Calculated properties

| Crystal | Space group | Functional | Formation energy [eV per atom] |
|---|---|---|---|
| DyZnTl | P63/mmc, No. 194 | MACE-MPA-0 (machine-learned potential) | -0.3 |